Calculated properties

Sc5Ag4Al (P4/mmm), neutral Ag vacancy (14-fold site), 40-atom cell, from the pure elements by r2SCAN meta-GGA → E_form 1.5 eV
Hf2TiV2Se10 (P-3m1), neutral Ti-on-Hf antisite, 45-atom cell, from the pure elements by rVV10 → E_form 0.5 eV
AsGa6P2Sb3 (P1), neutral point defect V_Ga (site 3 of 6), 24-atom supercell, referenced to the pure elements by r2SCAN-L (remark: doubtful: it includes the strain energy of another functional's geometry) → E_form 2.5 eV
Ni4RuTa (F-43m), neutral point defect Ru_Ta, 24-atom supercell, referenced to the pure elements by MACE-MPA-0 (machine-learned potential) → E_form 2.1 eV
Ca2Cu4Ge3Pd (P-4m2), neutral point defect V_Ca, 30-atom supercell, referenced to the pure elements by mBEEF (remark: doubtful: it includes the strain energy of another functional's geometry) → E_form 3.5 eV
NaRuBi2O6 (R3), neutral Na interstitial, 30-atom cell, from the pure elements by PET-OMAD-S (machine-learned potential) → E_form -0.2 eV
C8Hf3NbTa4 (Cm), neutral point defect V_Hf (site 3 of 3), 48-atom supercell, referenced to the pure elements by DFT (PBEsol) → E_form 6.6 eV
Cd3Hg3Se2Te4 (P1), neutral point defect H_i, 24-atom supercell, referenced to the pure elements by DFT (PBEsol) → E_form 0.9 eV
Cu2InMg (P63/mmc), neutral point defect Mg_Cu, 32-atom supercell, referenced to the pure elements by r2SCAN meta-GGA → E_form 0.4 eV
TaWSi4 (C2/m), neutral Ta vacancy, 36-atom cell, from the pure elements by BLYP (remark: doubtful: it includes the strain energy of another functional's geometry) → E_form 2.9 eV
LaTe4Y3 (Cmmm), neutral point defect La_Y (site 1 of 2), 32-atom supercell, referenced to the pure elements by r2SCAN meta-GGA → E_form -0.4 eV
Ba8Bi5Se (I-4), neutral point defect V_Bi (site 1 of 2), 28-atom supercell, referenced to the pure elements by HSE06 hybrid DFT (remark: doubtful: it includes the strain energy of another functional's geometry) → E_form 1.0 eV